- Ag2Nb4O11 (C2/m): rev-vdW-DF2 (remark: doubtful) effective mass of electrons 1.29 m0
- Hf2Pt2S7Se (Cm): r2SCAN meta-GGA effective mass of electrons 0.43 m0
- Ga4Te3Se (P3m1), under biaxial strain of +1.5% in the (0001) plane: PBE+D3(BJ) (remark: doubtful: the gap is so narrow that the bands may be inverted) effective mass of electrons 0.11 m0
- Y2In3N5 (R-3m): DFT-LDA effective mass of electrons 0.16 m0
- Rb3K3Ag2O2 (P-4m2): PBE+U (remark: doubtful: the gap is so narrow that the bands may be inverted) effective mass of electrons 0.30 m0
- KTlAl2F8 (Cmmm), +1% biaxial strain in the (001) plane: revPBE effective mass of electrons 0.78 m0
- AgAsS2 (R-3m): SCAN (remark: doubtful) effective mass of electrons 0.24 m0
- AlPO4 (I-4): DFT (PBEsol) effective mass of electrons 0.56 m0